Calculated properties

NiV2Si (space group P4/mmm, #123) was studied in r²SCAN, where its width of hyperbolic range equals 0.00 eV and its mean interband ε2 from 800 to 2500 nm equals 38.

AlGaPd2Ba2 (space group Ibam, #72) was studied in r2SCAN+rVV10, where its plasma frequency equals 4.04 eV, its rms Fermi velocity equals 5.16 ×10⁵ m/s, its resistivity times mean free path equals 16.2 ×10⁻¹⁶ Ω m², its lowest plasma frequency equals 1.75 eV, its highest plasma frequency equals 4.80 eV and its resistivity times mean free path along best axis equals 11.7 ×10⁻¹⁶ Ω m².

sodium hexabromoplatinate(IV) (space group P21/c, #14) was studied in r2SCAN+rVV10, where its mean Bader basin volume (Na) equals 10.0 Å³, its mean Bader basin volume (Pt) equals 16.1 Å³ and its mean Bader basin volume (Br) equals 33.8 Å³.

Within r²SCAN, Cu8Ge (space group I4/mmm, #139) is found to have a unscreened plasma energy of free electrons of 7.22 eV, a least unscreened plasma energy over polarisations of 6.99 eV, a lowest plasmon of 12.36 eV, a plasmonic quality −ε1/ε2 at 633 nm of 1.9, a sunlight absorbed by an opaque piece of 21 % and a daylight through a 10 nm film of 40 %.

Within r2SCAN+rVV10, C13H14AgClN2O4S2 (space group P-1, #2) is found to have an electron density of states mass of 5.3 m_e, an effective density of conduction states at 300 K of 3e+20 per cm³, a distance to the next conduction band of 0.00 eV, a hole mass of 10 m_e, a hole density of states mass of 6.3 m_e and an effective density of valence states at 300 K of 3.9e+20 per cm³.

Within r2SCAN+U shifted to the HSE06 gap, MoTl2RbF6 (space group P21/c, #14) is found to have an onset of direct absorption at 1 per μm of 3.81 eV, a calculated onset above band gap of 0.76 eV, an onset of direct absorption at 10 per μm of 5.27 eV, a direct absorption at 589 nm of 0.00 per μm and an efficiency of an ideal solar cell 0.5 μm thick by direct absorption of 0.7 %.

NiSr2O3Cl (space group P4/nmm, #129) was studied in HSE, where its sizes of the largest moments within atomic spheres (Ni) equals 1.12 μB and its sizes of the largest moments within atomic spheres (O) equals 0.12 μB.

Within r²SCAN, Rh6CrV (space group P4/mmm, #123) is found to have a mean Bader charge (V) of 1.29 e, a mean Bader charge (Cr) of 1.02 e and a mean Bader charge (Rh) of -0.39 e.

Within HSE, sodium ozonide (space group Imm2, #44) is found to have a calculated least direct gap of 3.46 eV.

AgNi4Nb (space group F-43m, #216) was studied in r²SCAN, where its permittivity at 633 nm (ε1) equals -5.1 and its permittivity at 633 nm (ε2) equals 23.

CrNi6Rh (space group Fmmm) was studied in r²SCAN, where its nearest neighbours (Ni–Ni) equals 2.43 Å and its nearest neighbours (Cr–Rh) equals 2.51 Å.

Within r²SCAN, Sc2NTe (space group R-3m, #166) is found to have a volume of 17.3 Å³ per atom.

Within r²SCAN, In2CuLa8 (space group C2/m, #12) is found to have a colour CIELAB (L*) of 84, a colour CIELAB (a*) of 1, a colour CIELAB (b*) of 0.00 and a colour CIELAB (C*) of 1.

Within r2SCAN+U shifted to the HSE06 gap, Co2NiAsO6 (space group R3, #146) is found to have an onset of direct absorption at 1 per μm of 4.01 eV, a calculated onset above band gap of 0.01 eV, an onset of direct absorption at 10 per μm of 4.04 eV, a direct absorption at 589 nm of 0.00 per μm and an efficiency of an ideal solar cell 0.5 μm thick by direct absorption of 0.0 %.

Within r²SCAN, Hf4CuSi3 (space group Pmm2) is found to have a bulk modulus of 156 GPa.

Within r2SCAN+rVV10, C12H8Br2CoN4 (space group Pnnm) is found to have an electron density of states mass of 6.7 m_e, an effective density of conduction states at 300 K of 4.4e+20 per cm³, a distance to the next conduction band of its spin of 0.00 eV, a distance to the conduction bottom of the other spin of 0.42 eV, a hole mass of 5.3 m_e and a hole density of states mass of 5.8 m_e.